crystal & case & theory & remark & stable charge state q at E$_{F}$ = E$_{V}$ (amorphous In$_{3}$GaZn$_{2}$O$_{8}$) [e] & stable charge q with the Fermi energy at the amorphous In$_{3}$GaZn$_{2}$O$_{8}$ conduction-band edge [e] \\
\hline
near-interface In_Al in an a-Al$_{2}$O$_{3}$/a-In$_{3}$GaZn$_{2}$O$_{8}$ stack & at a depth of 0.3 Å in amorphous Al$_{2}$O$_{3}$ from interface 1, 4-fold coordinated by O & r²SCAN & one site in one model; shallow levels aren't counted; a charge may be bound only by the small cell & 1 & 0.00 \\